Task: estimate the HSE06 hybrid DFT result for LiLaOTe (space group P4/nmm).
Answer: computed energy gap 2.97 eV

Q: What does r²SCAN+rVV10 give for the (001) surface of Mo3N5 (space group Cmcm)?
A: The surface formation energy is 0.99 J/m².

Q: What does PET-MAD give for CaMg15O16 (space group Cmmm) (temperature: 1600)?
A: The spread in axial thermal expansivity (largest minus smallest) from 300 to 1600 K, by molecular dynamics with a foundation-model potential is 0.4 ppm/K.

Q: What does r2SCAN meta-GGA give for LaAgPb2 (space group P4/mmm)?
A: The volume per atom is 27.6 Å³ per atom.